Computed values

β-Si3N4(0001) with 6.0 NH2 and 6.0 NH per nm², etch step (*N)Si(OH)3 + H2O(g) → *NH + Si(OH)4(g) (H2O breaking the last Si-N back bond; once the site has reacted with 2 H2O), 1.50 nm² cell by transition-state theory on HSE06-D3(BJ)//r2SCAN+rVV10 (remark: r2SCAN+rVV10 missed its lab check on barriers) -> base-10 logarithm of the forward rate per unoccupied site in s⁻¹, from the gas at 1 Torr, 25 °C -20.0, base-10 logarithm of the forward rate per unoccupied site in s⁻¹, from the gas at 1 Torr, 250 °C -10.7, base-10 logarithm of the forward rate per unoccupied site in s⁻¹, from the gas at 1 Torr, 600 °C -5.5, log10(k/s⁻¹) from the adsorbed state at 25 °C -17.4, log10(k/s⁻¹) from the adsorbed state at 250 °C -4.7, log10(k/s⁻¹) from the adsorbed state at 600 °C 2.1
Si(110), with one H on each top Si atom, etch step (*Si)SiF3 + H2O(g) → *SiH + SiF3(OH)(g) (H2O breaking the last Si-Si back bond; once the site has reacted with 2 HF), 1.25 nm² cell by transition-state theory on rev-vdW-DF2//r2SCAN+rVV10 (remark: r2SCAN+rVV10 missed its lab check on barriers) -> log10 of the forward rate per vacant site (s⁻¹) from the gas at a reactant partial pressure of 1 Torr and 25 °C -14.2, log10 of the forward rate per vacant site (s⁻¹) from the gas at a reactant partial pressure of 1 Torr and 250 °C -7.3, log10 of the forward rate per vacant site (s⁻¹) from the gas at a reactant partial pressure of 1 Torr and 600 °C -3.6, log10(k/s⁻¹) for barrier crossing from the adsorbed state at 25 °C -8.2